Calculated properties

CoPdSi₂ (space group P2₁) was studied in PBE, where its shortest interatomic distance equals 2.364 Å. Within r2SCAN, monoclinic ZrO2 (space group P21/c) is found to have a shortest interatomic distance of 2.058 Å.